amorphous In-Zn-O with In:Zn = 2:1, In atom (bonded to 5 O; 3.64 Å from the defect) at interstitial H (charge +1; as a hydroxyl; nearest metals Zn at 2.3 Å, In at 2.6 Å, In at 2.7 Å, In at 2.8 Å and In at 3.0 Å) by LAK on r²SCAN geometries (remark: such values missed their lab check, which had only other elements; a learned potential made the glass) → nuclear quadrupole interaction constant C_Q(¹¹⁵In) 177 MHz
In2O3 in the amorphous phase, In atom (bonded to 6 O; 2.03 Å from the defect) at an O vacancy (charge +2; the missing O was bonded to 3 In; nearest metals In at 2.0 Å, In at 2.1 Å, In at 2.2 Å, In at 3.4 Å and In at 3.6 Å) by HSE06 on r²SCAN geometries (remark: such values missed their lab check, which had only other elements; a learned potential made the glass) → nuclear quadrupole interaction constant C_Q(¹¹⁵In) 151 MHz
amorphous In-Zn-O with In:Zn = 5:1, In atom (bonded to 6 O; to 5 O without the defect; 3.12 Å from the defect) at interstitial H (charge -1; as a hydroxyl; nearest metals Zn at 2.4 Å, Zn at 2.4 Å, Zn at 2.5 Å, In at 2.5 Å and In at 3.1 Å) by r²SCAN (remark: such values missed their lab check, which had only other elements; a learned potential made the glass; metals trap two of the electrons, and in HSE06 such forms are almost never as stable as charge +1; includes a lasting rearrangement of the glass) → nuclear quadrupole interaction constant C_Q(¹¹⁵In) -278 MHz, EFG asymmetry parameter η 0.73
a-InGaZnO (In:Ga:Zn = 2:3:1), In atom (with a share of the trapped electrons; neighbours O at 2.10, 2.10, 2.29, 2.42 and 2.51 Å; nearest metal In at 2.88 Å; 3.04 Å from the defect) at interstitial H (charge -1; as a hydroxyl; nearest metals Ga at 2.5 Å, In at 2.6 Å, In at 2.7 Å, In at 3.0 Å and In at 3.2 Å) by r²SCAN (remark: such values missed their lab check, which had only other elements; a learned potential made the glass; it may ionize in a larger cell; metals trap two of the electrons, and in HSE06 such forms are almost never as stable as charge +1; the sign means little, as η is near 1) → nuclear quadrupole interaction constant C_Q(¹¹⁵In) 252 MHz, EFG asymmetry parameter η 0.84